DFT results

When Al on Ga's site next to a vacancy of Ga in wurtzite GaN (P63mc) (charge -1, spin 1, about C1 symmetry, nucleus: Ga with 4 N at 1.92 to 1.95 Å, 1.93 Å from the atom with the most spin) is calculated with PBEsol on HSE06 geometries, the ⁶⁹Ga quadrupolar coupling constant C_Q is -12.6 MHz and the ∫(ρ↑ − ρ↓) dV over the atom's Voronoi cell is 0.001 electrons.
We ran ωB97M(2)//PBE0-D3(BJ) on the gas-phase reaction Si(OH)4 → Si(OH)3 + OH (remark: not checked against measurements) and found that its bond-breaking enthalpy at 298 K is 575.4 kJ mol⁻¹.